Computed values

| Compound | System | Method | Remark | Transition-state energy relative to the gas-phase reactant [eV] |
|---|---|---|---|---|
| the reaction BH3* → BH2* + H* on Mo(110) precovered with 5.3 Cl per nm² | 1.12 nm² cell | rev-vdW-DF2 | this method missed its lab check on clean surfaces' barriers; any barrier to entering the layer is left out | -2.11 |